At the PBEsol level, Ir3Sn4 in P-1 shows an average volume per atom of 19.8 Å³ per atom. At the LDA level, ordered CdGeAs1.5P0.5 in #5 shows an average volume per atom of 23.8 Å³ per atom. At the PET-OMat-S (machine-learned potential) level, CsK2I3 in #139 shows an average volume per atom of 51.8 Å³ per atom. According to PBEsol, Ba2CuPd5O8 in #115 has an average volume per atom of 12.9 Å³ per atom. At the r²SCAN level, ordered Ta0.25Nb0.75CoP in #6 shows an average volume per atom of 12.6 Å³ per atom. According to PBEsol, La2CoSi in #160 has an average volume per atom of 26.7 Å³ per atom. At the HSE06 level, ordered Ga0.8Al0.2As0.2Sb0.8 in #8 shows an average volume per atom of 27.7 Å³ per atom. At the Stillinger-Weber (force field) level, Cd2Hg3S3Se2 in Imm2 shows an average volume per atom of 26.1 Å³ per atom. According to SevenNet-l3i5 (machine-learned potential), Fe2HfSi2 in #57 has an average volume per atom of 13.1 Å³ per atom. At the r²SCAN+rVV10 level, LaNiAl4Ge2 in #166 shows an average volume per atom of 19.3 Å³ per atom. According to PBEsol, Hf4NbN4 in #87 has an average volume per atom of 12.4 Å³ per atom. According to EAM (force field), NiAu5 in #12 (remark: doubtful: it relaxed to a cell whose proportions differ from the given one's by over 8%) has an average volume per atom of 16.1 Å³ per atom. At the r²SCAN level, Ba4TeI4 in C2/m shows an average volume per atom of 46.8 Å³ per atom. According to r²SCAN, AcCuOSe in #129 has an average volume per atom of 19.5 Å³ per atom. At the HSE06+D3 level, Te2O3ClF in #1 shows an average volume per atom of 18.6 Å³ per atom. According to PBEsol, TaW4Ir5 in #123 has an average volume per atom of 14.9 Å³ per atom. At the r²SCAN level, ordered LaIn0.25Ga0.75 in #166 shows an average volume per atom of 27.8 Å³ per atom. At the r²SCAN+D3(BJ) level, ScSb3Se4S2 in #6 shows an average volume per atom of 25.8 Å³ per atom. At the HSE06 level, NaLiTiF6 in #149 shows an average volume per atom of 11.6 Å³ per atom. According to PBEsol, Cu2HgSnTe4 in Fmm2 has an average volume per atom of 29.5 Å³ per atom. According to SevenNet-0 (machine-learned potential), ordered In0.5Ga0.5O in #166 has an average volume per atom of 13.8 Å³ per atom. At the LDA level, ordered Ca2CdAs0.5P0.5Sb in #8 shows an average volume per atom of 25.4 Å³ per atom. At the HSE03 level, La2AsTe in #59 shows an average volume per atom of 31.7 Å³ per atom. At the r²SCAN level, Li3WO3F3 in #146 shows an average volume per atom of 10.2 Å³ per atom.